First-principles data

When Cu3Be2B6O14 in P-43m is calculated with HSE06, on the structure from r²SCAN+U, the high-frequency dielectric constant is 3.54.
When ScHS in P42mc is calculated with DFT-r2SCAN, the modulus of elasticity in shear is 87 GPa and the Young's modulus of elasticity is 207 GPa.